DFT results

Formula, Symmetry, System, Method, Remark, Result
Sc₁₄Hf₁₄Ir₁₉Pd₂, "P1, #1", well-separated dopants, DFT-r2SCAN, -, shortest distance between the two Pd atoms 5.537 Å
ordered ZrSe₀.₇₅Te₁.₂₅, "Pm, #6", "free-standing 2D crystal, thickness 1 layer", HSE06+D3(BJ), doubtful: it includes the strain energy of another functional's geometry, energy of formation -1.03 eV/atom